Simulation summary

When a neutral Mg-site vacancy in HfMgSc2 in R-3m, #166 (vs. pure elements, 36 atoms/cell) is calculated with r2SCAN+rVV10, the energy of formation is 1.73 eV. When a substitutional P impurity at the B site in B2CNp in R-3m, #166 (sublattice concentration 1/12) is calculated with DFT-PBEsol, the substitution energy is 0.95 eV. When the (11-20) face of C3TaVW in P3m1, #156 (film thickness 7.6 Å) is calculated with rev-vdW-DF2, the electronic DOS in a window of about ±0.2 eV centered on the Fermi energy is 0.461 states/eV per atom. When Ta8Pb in I4/mmm is calculated with DFT-HSE06, the volume per atom is 18.7 Å³/atom.